At the PBEsol level, Fe3CoPtNi7 (Pmmm) (-1% isotropic strain within the (001) plane) shows a net magnetic moment μ of 1.3 μB/atom.